At the r²SCAN+rVV10 level, Na2LiSb [P4/nmm] shows a G of 19 GPa and an elastic modulus of 46 GPa. At the r²SCAN+U level, NiCO3 [R-3c] shows a G of 77 GPa and an elastic modulus of 197 GPa. At the r²SCAN level, the ytterbium beryllium silicide YbBeSi [P6_3/mmc] shows a G of 71 GPa and an elastic modulus of 163 GPa. At the r²SCAN+rVV10 level, the bismuth rhodium chloride BiRhCl6 [R-3] shows a G of 21 GPa and an elastic modulus of 54 GPa. At the r²SCAN+rVV10 level, Tl4HgSeS2 [C2/m] shows a G of 9 GPa and an elastic modulus of 24 GPa. At the r²SCAN level, C15 YNi2 shows a G of 51 GPa and an elastic modulus of 134 GPa. According to r²SCAN, intermetallic RuCu4Zn2 [R-3m] has a G of 42 GPa and an elastic modulus of 117 GPa. At the r²SCAN+rVV10 level, the yttrium silver telluride YAgTe2 [P-42_1m] shows a G of 23 GPa and an elastic modulus of 59 GPa. At the r²SCAN+rVV10 level, the rubidium mercury chloride Rb3HgCl5 [Fm-3m] shows a G of 3 GPa and an elastic modulus of 8 GPa. At the PBE level, the osmium sulfide OsS2 [Pnnm] shows a G of 119.9 GPa and an elastic modulus of 290 GPa. According to r²SCAN, intermetallic CoNiBe2 [P4/mmm] has a G of 136.3 GPa and an elastic modulus of 335 GPa. According to r²SCAN+rVV10, the sodium gold thallium arsenide NaAu3Tl2As2 [R3m] (ISPIN = 1) has a G of 10 GPa and an elastic modulus of 27 GPa. According to r²SCAN, the titanium molybdenum antimonide Ti5MoSb2 [P4_2/mcm] has a G of 50 GPa and an elastic modulus of 134 GPa. According to r²SCAN+U, the beryllium manganese aluminum oxide BeMnAlO4 [Imma] has a G of 119 GPa and an elastic modulus of 297 GPa. According to PBE, intermetallic CoBe [Pm-3m] has a G of 121 GPa and an elastic modulus of 302 GPa. At the PBE level, the holmium vanadium ruthenium germanide HoVRu5Ge2 [P4/mmm] shows a G of 88 GPa and an elastic modulus of 227 GPa.